Relaxed structures from a DFT study of the reaction H2* + Cl* → HCl* + H* on Ni/Si-terminated NiSi(111) precovered with 6.9 Cl per nm²

They can include metastable forms and reference structures, such as a clean host or a free molecule. Learned potentials proposed many of the starting structures, and made any amorphous part.

A slab (Cl8Ni42Si48), relaxed in rev-vdW-DF2 with the first 51 atoms held:
98
Lattice="12.2077 0 0 -3.6401 9.4845 0 0 0 25" pbc="T T F"
Si 10.925 0.632 6
Si 5.643 3.794 6
Si 0.36 6.955 6
Ni 10.224 2.833 6.214
Ni 4.942 5.995 6.214
Ni -0.341 9.156 6.214
Si 5.426 0.475 6.349
Si 0.144 3.637 6.349
Si 7.069 6.798 6.349
Si 1.746 1.488 6.425
Si 8.671 4.65 6.425
Si 3.389 7.811 6.425
Ni 3.874 2.291 6.56
Ni -1.409 5.453 6.56
Ni 5.516 8.614 6.56
Si 8.455 1.331 6.774
Si 3.172 4.492 6.774
Si -2.11 7.654 6.774
Ni 6.365 2.25 7.511
Ni 1.083 5.412 7.511
Ni 8.008 8.573 7.511
Ni -0.119 1.743 7.78
Ni 6.806 4.905 7.78
Ni 1.523 8.066 7.78
Si 9.998 2.662 8.517
Si 4.716 5.824 8.517
Si -0.567 8.985 8.517
Ni 2.372 1.702 8.731
Ni 9.297 4.863 8.731
Ni 4.015 8.025 8.731
Si 6.102 0.357 8.942
Si 4.499 2.505 8.866
Si 0.82 3.518 8.942
Si -0.783 5.667 8.866
Si 7.745 6.68 8.942
Si 6.142 8.828 8.866
Ni 8.229 1.16 9.077
Ni 2.947 4.321 9.077
Ni -2.336 7.483 9.077
Si 0.603 0.2 9.291
Si 7.528 3.361 9.291
Si 2.246 6.522 9.291
Ni 10.721 1.119 10.028
Ni 5.438 4.28 10.028
Ni 0.156 7.441 10.028
Ni 4.236 0.612 10.296
Ni -1.046 3.773 10.296
Ni 5.879 6.934 10.296
Si 2.147 1.531 11.033
Si 9.072 4.692 11.033
Si 3.789 7.854 11.033
Ni 6.723 0.584 11.187
Ni 1.441 3.768 11.228
Ni 8.346 6.912 11.271
Si 8.856 1.369 11.418
Si 3.577 4.542 11.418
Si -0.13 5.568 11.401
Si -1.717 7.715 11.415
Si 6.8 8.721 11.398
Si 5.161 2.394 11.457
Ni 7.319 3.163 11.537
Ni 0.393 0.049 11.573
Ni 2.031 6.374 11.583
Si -0.303 2.247 11.764
Si 6.594 5.375 11.778
Si 1.326 8.572 11.764
Ni 9.722 3.095 12.726
Ni -1.985 5.794 12.832
Ni 4.41 6.274 12.751
Ni 4.927 8.952 12.832
Ni -0.866 9.433 12.778
Ni 3.292 2.628 12.861
Si 6.57 0.373 13.534
Ni 5.78 2.562 13.641
Si 1.29 3.505 13.57
Ni 0.445 5.659 13.581
Si 8.196 6.574 13.636
Ni 7.41 8.793 13.56
Ni -0.483 1.894 13.92
Si 7.829 3.452 13.873
Ni 1.16 8.213 13.907
Si 0.89 0.018 14.011
Ni 6.365 5.102 13.951
Si 2.517 6.301 13.996
Si 9.567 1.093 14.097
Si 4.222 4.261 14.199
Si -1.018 7.426 14.153
Si 4.217 0.997 14.28
Si -1.118 4.146 14.273
Si 5.824 7.342 14.267
Cl 0.609 1.113 15.909
Cl 2.305 7.453 15.858
Cl 8.957 1.223 16.106
Cl -1.462 7.496 16.213
Cl 4.053 1.001 16.346
Cl -1.464 4.173 16.315
Cl 3.76 4.336 16.258
Cl 5.697 7.3 16.338
